formula & functional & frequency of the lowest Γ-point optical mode (negative values denote imaginary frequencies) [1/cm] \\
\hline
CrB-type tantalum monoboride & HSE03 & 166.1 \\